DFT results

crystal	space group	case	method	remark	mean distance to the nearest neighbour [Å]	distance between the film's outermost nuclei [Å]	shortest distance between two atoms [Å]
hexagonal CrNbC$_{2}$	P$\bar{6}$m2, #187	(11$\bar{2}$0)-oriented surface, 4.4 Å slab	GGA-PBE	doubtful	1.974	2.913	1.883
WGeSi	I4mm	(110) surface, 11.6 Å film	GGA-PBE	-	2.568	9.707	2.498